HSE06 run on Th2RuCl2 (space group R-3m) finished: theoretical E_g^SOC = 0.00 eV
r²SCAN run on rhombohedral Sc4Ru2RhSn intermetallic (space group R-3m, #166) (remark: metallic, and in good metals electrons carry most of the heat) finished: K/G = 2.57, longitudinal acoustic velocity = 5.33 km s⁻¹, transverse sound velocity = 2.70 km s⁻¹, average sound velocity = 3.03 km s⁻¹, characteristic Debye temperature Θ = 346 K, minimum phonon thermal conductivity = 0.88 W m⁻¹ K⁻¹